DFT results

IrLaGe (space group #194), (11-20) slab, 6.4 Å thick film; DFT (r2SCAN); mean nearest-neighbour distance: 2.658 Å; separation of the film's two opposite outermost atomic planes: 4.311 Å; minimum atomic pair distance r_min: 2.338 Å
AuRbS2 (space group #127), (101) slab, 14.5 Å thick film; optB88-vdW; electron affinity (EA): 3.39 eV
Zn3Y (space group #62); hybrid DFT (HSE06); average DOS within approximately ±0.4 eV of the Fermi level: 0.371 states/eV per atom
AlAuTi, (11-20)-oriented slab, ca. 11 Å thick; hybrid DFT (HSE06); average DOS within approximately ±0.2 eV of the Fermi level: 0.518 states/eV per atom